Computed values

ScSnF7 (space group #4) by r2SCAN meta-GGA -> bulk over shear modulus 1.02, longitudinal sound speed 4.68 km/s, transverse sound speed 3.05 km/s, mean sound speed 3.34 km/s, Debye temperature 421 K, minimum lattice thermal conductivity 1.1 W/(m K)
C22H20Mn2N4O12P2 (space group P-1) by r2SCAN+rVV10 -> bulk over shear modulus 2.31, longitudinal sound speed 4.31 km/s, transverse sound speed 2.26 km/s, mean sound speed 2.52 km/s, Debye temperature 346 K, minimum lattice thermal conductivity 1.0 W/(m K)
Ti3Rh2Au3 (space group #189) by r2SCAN meta-GGA (remark: metallic, and in good metals electrons carry most of the heat) -> bulk over shear modulus 2.62, longitudinal sound speed 4.65 km/s, transverse sound speed 2.34 km/s, mean sound speed 2.62 km/s, Debye temperature 309 K, minimum lattice thermal conductivity 0.81 W/(m K)
CaHfZn (space group #129) by r2SCAN meta-GGA (remark: metallic, and in good metals electrons carry most of the heat) -> bulk over shear modulus 1.99, longitudinal sound speed 3.67 km/s, transverse sound speed 2.01 km/s, mean sound speed 2.25 km/s, Debye temperature 232 K, minimum lattice thermal conductivity 0.51 W/(m K)
MgAu4 (space group #87) by r2SCAN meta-GGA (remark: metallic, and in good metals electrons carry most of the heat) -> bulk over shear modulus 4.20, longitudinal sound speed 3.35 km/s, transverse sound speed 1.42 km/s, mean sound speed 1.61 km/s, Debye temperature 185 K, minimum lattice thermal conductivity 0.51 W/(m K)
YSc (space group #51) by r2SCAN meta-GGA (remark: metallic, and in good metals electrons carry most of the heat) -> bulk over shear modulus 1.58, longitudinal sound speed 4.79 km/s, transverse sound speed 2.81 km/s, mean sound speed 3.11 km/s, Debye temperature 301 K, minimum lattice thermal conductivity 0.61 W/(m K)
CaLaMg4Ir2 (space group #38) by r2SCAN meta-GGA (remark: metallic, and in good metals electrons carry most of the heat) -> bulk over shear modulus 2.10, longitudinal sound speed 4.05 km/s, transverse sound speed 2.19 km/s, mean sound speed 2.44 km/s, Debye temperature 257 K, minimum lattice thermal conductivity 0.59 W/(m K)
BaIn11Ga (space group #12) by r2SCAN meta-GGA (remark: metallic, and in good metals electrons carry most of the heat) -> bulk over shear modulus 5.08, longitudinal sound speed 2.66 km/s, transverse sound speed 1.05 km/s, mean sound speed 1.19 km/s, Debye temperature 117 K, minimum lattice thermal conductivity 0.29 W/(m K)
BaYAgSe3 (space group #11) by r2SCAN+rVV10 -> bulk over shear modulus 1.83, longitudinal sound speed 3.76 km/s, transverse sound speed 2.11 km/s, mean sound speed 2.35 km/s, Debye temperature 232 K, minimum lattice thermal conductivity 0.49 W/(m K)
TiNi2Ir (space group #123) by r2SCAN meta-GGA (remark: metallic, and in good metals electrons carry most of the heat) -> bulk over shear modulus 1.96, longitudinal sound speed 5.82 km/s, transverse sound speed 3.20 km/s, mean sound speed 3.57 km/s, Debye temperature 458 K, minimum lattice thermal conductivity 1.3 W/(m K)
Y2MnRu2 (space group #71) by r2SCAN meta-GGA (remark: metallic, and in good metals electrons carry most of the heat) -> bulk over shear modulus 2.97, longitudinal sound speed 4.62 km/s, transverse sound speed 2.22 km/s, mean sound speed 2.50 km/s, Debye temperature 274 K, minimum lattice thermal conductivity 0.68 W/(m K)
C27H20Br2O3 (space group #1) by r2SCAN+rVV10 -> bulk over shear modulus 2.97, longitudinal sound speed 3.24 km/s, transverse sound speed 1.56 km/s, mean sound speed 1.76 km/s, Debye temperature 239 K, minimum lattice thermal conductivity 0.74 W/(m K)
Ca2YTe3 (space group #71) by r2SCAN+rVV10 (remark: metallic, and in good metals electrons carry most of the heat) -> bulk over shear modulus 1.63, longitudinal sound speed 4.26 km/s, transverse sound speed 2.48 km/s, mean sound speed 2.75 km/s, Debye temperature 262 K, minimum lattice thermal conductivity 0.53 W/(m K)
Ba2YAg5S6 (space group C2/m) by r2SCAN meta-GGA -> bulk over shear modulus 2.48, longitudinal sound speed 4.00 km/s, transverse sound speed 2.05 km/s, mean sound speed 2.29 km/s, Debye temperature 239 K, minimum lattice thermal conductivity 0.55 W/(m K)
C14H12O4 (space group P-1) by r2SCAN+rVV10 -> bulk over shear modulus 2.81, longitudinal sound speed 4.40 km/s, transverse sound speed 2.16 km/s, mean sound speed 2.42 km/s, Debye temperature 347 K, minimum lattice thermal conductivity 1.1 W/(m K)
SrAg2Se2 (space group #139) by r2SCAN meta-GGA -> bulk over shear modulus 3.12, longitudinal sound speed 3.53 km/s, transverse sound speed 1.67 km/s, mean sound speed 1.88 km/s, Debye temperature 195 K, minimum lattice thermal conductivity 0.46 W/(m K)
CaAlGe (space group #194) by r2SCAN meta-GGA (remark: metallic, and in good metals electrons carry most of the heat) -> bulk over shear modulus 1.37, longitudinal sound speed 5.57 km/s, transverse sound speed 3.39 km/s, mean sound speed 3.74 km/s, Debye temperature 395 K, minimum lattice thermal conductivity 0.86 W/(m K)
Gd3AlVS7 (space group #173) by r2SCAN meta-GGA -> bulk over shear modulus 1.68, longitudinal sound speed 4.79 km/s, transverse sound speed 2.76 km/s, mean sound speed 3.06 km/s, Debye temperature 331 K, minimum lattice thermal conductivity 0.75 W/(m K)
Hf2TiNi2Rh2As4 (space group #6) by r2SCAN meta-GGA (remark: metallic, and in good metals electrons carry most of the heat) -> bulk over shear modulus 2.33, longitudinal sound speed 5.03 km/s, transverse sound speed 2.63 km/s, mean sound speed 2.94 km/s, Debye temperature 347 K, minimum lattice thermal conductivity 0.90 W/(m K)
La4PNS2 (space group #10) by r2SCAN meta-GGA (remark: metallic, and in good metals electrons carry most of the heat) -> bulk over shear modulus 1.81, longitudinal sound speed 5.21 km/s, transverse sound speed 2.94 km/s, mean sound speed 3.27 km/s, Debye temperature 336 K, minimum lattice thermal conductivity 0.73 W/(m K)
CaAcAl3O7 (space group #4) by r2SCAN meta-GGA -> bulk over shear modulus 2.08, longitudinal sound speed 6.35 km/s, transverse sound speed 3.44 km/s, mean sound speed 3.83 km/s, Debye temperature 480 K, minimum lattice thermal conductivity 1.3 W/(m K)
HfFeGa5 (space group #123) by r2SCAN meta-GGA (remark: metallic, and in good metals electrons carry most of the heat) -> bulk over shear modulus 1.88, longitudinal sound speed 4.62 km/s, transverse sound speed 2.58 km/s, mean sound speed 2.87 km/s, Debye temperature 339 K, minimum lattice thermal conductivity 0.86 W/(m K)
CrPt9Zn2 (space group P4/mmm) by r2SCAN meta-GGA (remark: metallic, and in good metals electrons carry most of the heat) -> bulk over shear modulus 2.74, longitudinal sound speed 4.39 km/s, transverse sound speed 2.17 km/s, mean sound speed 2.44 km/s, Debye temperature 296 K, minimum lattice thermal conductivity 0.81 W/(m K)
Si(SO4)2 (space group #12) by r2SCAN+rVV10 -> bulk over shear modulus 1.81, longitudinal sound speed 4.14 km/s, transverse sound speed 2.33 km/s, mean sound speed 2.59 km/s, Debye temperature 339 K, minimum lattice thermal conductivity 0.95 W/(m K)
AgMg2GaS4 (space group #121) by r2SCAN meta-GGA -> bulk over shear modulus 3.01, longitudinal sound speed 5.24 km/s, transverse sound speed 2.52 km/s, mean sound speed 2.83 km/s, Debye temperature 300 K, minimum lattice thermal conductivity 0.73 W/(m K)
BaMnPF (space group #129) by r2SCAN meta-GGA -> bulk over shear modulus 1.63, longitudinal sound speed 4.63 km/s, transverse sound speed 2.69 km/s, mean sound speed 2.98 km/s, Debye temperature 324 K, minimum lattice thermal conductivity 0.74 W/(m K)
chalcopyrite BeGeAs2 by r2SCAN meta-GGA -> bulk over shear modulus 1.32, longitudinal sound speed 5.64 km/s, transverse sound speed 3.47 km/s, mean sound speed 3.82 km/s, Debye temperature 421 K, minimum lattice thermal conductivity 0.96 W/(m K)
La5ZnSe4 (space group I4/mmm) by r2SCAN+rVV10 (remark: metallic, and in good metals electrons carry most of the heat) -> bulk over shear modulus 2.58, longitudinal sound speed 4.05 km/s, transverse sound speed 2.05 km/s, mean sound speed 2.29 km/s, Debye temperature 224 K, minimum lattice thermal conductivity 0.49 W/(m K)
BaBiSbO6 (space group #163) by r2SCAN meta-GGA -> bulk over shear modulus 2.32, longitudinal sound speed 4.65 km/s, transverse sound speed 2.43 km/s, mean sound speed 2.72 km/s, Debye temperature 317 K, minimum lattice thermal conductivity 0.81 W/(m K)
ScPO4 (space group Cmcm) by r2SCAN meta-GGA -> bulk over shear modulus 1.56, longitudinal sound speed 7.59 km/s, transverse sound speed 4.46 km/s, mean sound speed 4.94 km/s, Debye temperature 646 K, minimum lattice thermal conductivity 1.8 W/(m K)
ZrCuAl2 (space group #166) by r2SCAN meta-GGA (remark: metallic, and in good metals electrons carry most of the heat) -> bulk over shear modulus 1.40, longitudinal sound speed 6.82 km/s, transverse sound speed 4.12 km/s, mean sound speed 4.56 km/s, Debye temperature 538 K, minimum lattice thermal conductivity 1.3 W/(m K)
Sr6CuSb2 (space group #189) by r2SCAN+rVV10 (remark: metallic, and in good metals electrons carry most of the heat) -> bulk over shear modulus 1.59, longitudinal sound speed 3.53 km/s, transverse sound speed 2.06 km/s, mean sound speed 2.29 km/s, Debye temperature 206 K, minimum lattice thermal conductivity 0.39 W/(m K)